Simulation summary

## CsNaTeBr4Cl2 (C2, no. 5)
HSE06 results
lowest optical phonon at the zone centre (negative if imaginary): 17.33 cm⁻¹

## Li2HfCl6 (R-3, no. 148), -3% uniaxial deformation along [11-20], cell otherwise fixed
r²SCAN+D3(BJ) results
lowest optical phonon at the zone centre (negative if imaginary): 92.71 cm⁻¹

## Hg4SiGe3Te4 (P3m1), -1.5% biaxial strain in the (0001) plane
PBEsol results
lowest optical phonon at the zone centre (negative if imaginary): 44.10 cm⁻¹

## Hg3STe2 (Imm2, no. 44)
r²SCAN results
lowest optical phonon at the zone centre (negative if imaginary): 18.12 cm⁻¹

## CdPb3Sn2S6 (Pm, no. 6), P = 1.5 GPa
r²SCAN results
lowest optical phonon at the zone centre (negative if imaginary): 19.69 cm⁻¹

## antifluorite Mg2C, ε_biax = +3% in the (001) plane, all other strains zero
BLYP results
lowest optical phonon at the zone centre (negative if imaginary): 319.1 cm⁻¹

## CaInO6I (P312, no. 149)
r²SCAN+D3(BJ)-ATM results
lowest optical phonon at the zone centre (negative if imaginary): 94.27 cm⁻¹
mean electronic relative permittivity: 3.324
long-wavelength refractive index (mean over directions): 1.823
birefringence (extraordinary less ordinary index): -0.153

## MnGa2Se4 (I-4, no. 82), (001)-plane biaxial strain: -2.4%
PET-OMat-S (machine-learned potential) results
lowest optical phonon at the zone centre (negative if imaginary): 67.72 cm⁻¹

## In3Al2SbTe6 (C2/m, no. 12)
PET-MAD-S 1.6 (machine-learned potential) results
lowest optical phonon at the zone centre (negative if imaginary): 45.69 cm⁻¹

## GaNbO4 (C2/m, no. 12)
PET-MAD-S 1.6 (machine-learned potential) results
lowest optical phonon at the zone centre (negative if imaginary): 105.9 cm⁻¹

## NaAg3HfS4 (P-43m, no. 215)
MACE-MPA-0 (machine-learned potential) results
lowest optical phonon at the zone centre (negative if imaginary): 36.81 cm⁻¹

## NaLiBe2Sb2 (P-3m1, no. 164), ε_[11-20] = +2.4%, uniaxial
HSE06 results
lowest optical phonon at the zone centre (negative if imaginary): 53.61 cm⁻¹

## Al5B2P2Sb5 (R3m, no. 160)
PET-MAD-S 1.6 (machine-learned potential) results
lowest optical phonon at the zone centre (negative if imaginary): 33.22 cm⁻¹

## V4Ni (C2/m), +1.5% biaxial strain in the (001) plane
r²SCAN results
lowest optical phonon at the zone centre (negative if imaginary): 126.6 cm⁻¹

## Mg6La4CdAg (Fmm2)
PBEsol results
lowest optical phonon at the zone centre (negative if imaginary): 33.90 cm⁻¹

## AgIn4AlTe8 (P-42m, no. 111)
PBEsol results
lowest optical phonon at the zone centre (negative if imaginary): 29.17 cm⁻¹
mean lattice thermal conductivity at 300 K: 1.595 W/(m K)
lattice thermal conductivity across the c axis at 300 K: 1.835 W/(m K)
lattice thermal conductivity along the c axis at 300 K: 1.115 W/(m K)
mean lattice thermal conductivity at 300 K with a single isotope of each element: 1.606 W/(m K)